{"compound": "Cs2(OH)F", "space_group": "P21/m", "method": "r²SCAN", "mean atomic volume [A^3/atom]": 23}
{"compound": "RbNa2HgF8", "space_group": "P-1", "method": "r²SCAN", "mean atomic volume [A^3/atom]": 17}
{"compound": "RhNpO4", "space_group": "I41md", "method": "r²SCAN+U", "mean atomic volume [A^3/atom]": 13}
{"compound": "Ba3Mg20In14", "space_group": "Pm-3m", "method": "r²SCAN", "mean atomic volume [A^3/atom]": 25}
{"compound": "VCoIr2", "space_group": "P4/mmm", "method": "r²SCAN", "mean atomic volume [A^3/atom]": 13}
{"compound": "SrB3O4(OH)3", "space_group": "P21/c", "method": "r²SCAN", "mean atomic volume [A^3/atom]": 9}
{"compound": "K3Bi2NpTe6", "space_group": "C2/m", "method": "r²SCAN+rVV10", "mean atomic volume [A^3/atom]": 37}
{"compound": "C24H30Dy2O18P6", "space_group": "P-1", "method": "r²SCAN+rVV10", "mean atomic volume [A^3/atom]": 10}